According to DFT (r2SCAN), LaGa2Ge (P4/mmm) has an absorption of a small sphere in water (400 to 700 nm) of 13 μm²/μm³ and an absorption of a small sphere in water (700 to 1350 nm) of 3.2 μm²/μm³.
At the DFT (r2SCAN) level, Sr2CuZn3Ge4 (P-4m2) shows an elastic constant (C11) of 112 GPa, an elastic constant (C12) of 39.8 GPa, an elastic constant (C13) of 49.8 GPa, an elastic constant (C33) of 113 GPa, an elastic constant (C44) of 29.1 GPa and an elastic constant (C66) of 38.7 GPa.
At the r2SCAN+U shifted to the HSE06 gap level, CsVMoF<sub>6</sub> (Imma) shows a refractive index at 589 nm (along a) of 1.58, a refractive index at 589 nm (along b) of 1.55 and a refractive index at 589 nm (along c) of 1.58.
At the r2SCAN+rVV10 shifted to the HSE06 gap level, Cu3TaTe3Se (R3m) shows a refractive index at long wavelengths of 2.94, an electronic permittivity of 8.66, a refractive index at 589 nm of 3.42, a birefringence at long wavelengths of 0.088, a birefringence at 589 nm of 0.132 and an onset of direct absorption at 1 per μm of 2.41 eV.
According to DFT (r2SCAN), TiIrGe (Pnma) has a volume of 15 Å³ per atom.
According to DFT (r2SCAN), TiCuAuZn (F-43m) has a states at the Fermi level of 0.43 per eV per atom.
According to DFT (r2SCAN), NdRhIn<sub>5</sub> (P4/mmm) has a shear modulus of 42.0 GPa, a Young's modulus of 107 GPa, a Poisson ratio of 0.27, a density of 8.30 g/cm³, a hydrostatic bulk modulus of 76.7 GPa and a universal anisotropy index of 0.06.
According to r2SCAN shifted to the HSE06 gap + spin-orbit coupling, Li2PbTiO4 (Pmn21) has a refractive index at long wavelengths of 2.09, an electronic permittivity of 4.36, a refractive index at 589 nm of 2.16, a birefringence at long wavelengths of 0.037, a birefringence at 589 nm of 0.041 and a Abbe number of 20.
According to DFT (r2SCAN), LaTiTaO<sub>6</sub> (C2) has an elastic constant (C44) of 76.2 GPa, an elastic constant (C55) of 73.6 GPa, an elastic constant (C66) of 36.4 GPa, an elastic constant (C15) of -31.0 GPa, an elastic constant (C25) of -18.0 GPa and an elastic constant (C35) of -46.4 GPa.
According to DFT (r2SCAN), LiFe<sub>6</sub>Ge<sub>5</sub> (R-3m) has a formation energy of -0.1 eV per atom.
At the DFT (r2SCAN) level, ScMnCo<sub>2</sub>C (P4/mmm) shows a volume of 12 Å³ per atom.
According to DFT (r2SCAN), ThHg3 (P63/mmc) has a shear modulus of 20.8 GPa, a Young's modulus of 57.6 GPa, a Poisson ratio of 0.38, a density of 13.9 g/cm³, a hydrostatic bulk modulus of 81.5 GPa and a universal anisotropy index of 0.25. When ThHg3 (Ni3Sn type, P63/mmc) is measured, the density is 14.39 g/cm³ (calculated from X-ray lattice parameters).
According to DFT (r2SCAN), TiVW14 (Cmmm) has a resistivity times mean free path along worst axis of 12.1 ×10⁻¹⁶ Ω m².
According to DFT (r2SCAN), Hf<sub>2</sub>Pd<sub>2</sub>InSb (I-42d) has a nearest neighbours (Pd–Sb) of 2.72 Å, a nearest neighbours (Hf–Pd) of 2.73 Å and a nearest neighbours (Pd–In) of 2.76 Å.
According to DFT (r2SCAN), Ba<sub>6</sub>Bi<sub>2</sub>Te<sub>3</sub>O<sub>18</sub> (Immm) has a formation energy of -2.1 eV per atom.
At the DFT (r2SCAN) level, Zr<sub>2</sub>CuAuGa<sub>2</sub> (P3m1) shows a resistivity times mean free path along worst axis of 45.5 ×10⁻¹⁶ Ω m².
According to r2SCAN shifted to the HSE06 gap, LiCe2GaS5 (Cmc21) has a calculated onset above band gap of 0.25 eV, an onset of direct absorption at 10 per μm of 4.27 eV, a direct absorption at 589 nm of 0.00 per μm and an efficiency of an ideal solar cell 0.5 μm thick by direct absorption of 13.7 %.
At the r2SCAN shifted to the HSE06 gap level, perovskite NaSbO<sub>3</sub> (Pnma) shows an onset of direct absorption at 1 per μm of 3.71 eV, a calculated onset above band gap of 0.69 eV, an onset of direct absorption at 10 per μm of 4.05 eV, a direct absorption at 589 nm of 0.00 per μm and an efficiency of an ideal solar cell 0.5 μm thick by direct absorption of 0.6 %.
According to DFT (r2SCAN), Ti<sub>4</sub>GaGeN<sub>2</sub> (P-6m2) has a shear modulus of 110 GPa, a Young's modulus of 274 GPa, a Poisson ratio of 0.24, a density of 5.86 g/cm³, a hydrostatic bulk modulus of 176 GPa and a universal anisotropy index of 0.13.
According to DFT (r2SCAN), SrMgAmRuO<sub>6</sub> (Pc) has a sizes of spin moments (with spin-orbit coupling, Am) of 5.11 μB, a sizes of spin moments (with spin-orbit coupling, Ru) of 1.47 μB, a sizes of spin moments (with spin-orbit coupling, O) of 0.14 μB and a net spin moment (with spin-orbit coupling) of 2.85 μB per formula unit.
According to DFT (r2SCAN), Ba2PdCu2 (C2/m) has a resistivity times mean free path along worst axis of 38.2 ×10⁻¹⁶ Ω m².
According to DFT (r2SCAN), MnSn (P6<sub>3</sub>/mmc) has a sizes of spin moments (with spin-orbit coupling, Mn) of 3.61 μB, a sizes of spin moments (with spin-orbit coupling, Sn) of 0.22 μB and a net spin moment (with spin-orbit coupling) of 3.26 μB per formula unit.
According to DFT (r2SCAN), Pd<sub>6</sub>Cu<sub>5</sub>Te (Immm) has a bulk modulus of 158 GPa.
According to r2SCAN + spin-orbit coupling, SrCa<sub>2</sub>WO<sub>6</sub> (R3) has a r2SCAN gap with the coupling of 3.82 eV.